Computed values

(001) orthorhombic NaBF4 surface, 3.4 Å film by r²SCAN → mean distance to the nearest neighbour 1.562 Å, distance between the film's outermost nuclei 2.276 Å, shortest distance between two atoms 1.395 Å
(100) PtNi6 surface in C2/m, no. 12, 5.0 Å film by GGA-PBEsol → mean distance to the nearest neighbour 2.408 Å, distance between the film's outermost nuclei 4.235 Å, shortest distance between two atoms 2.378 Å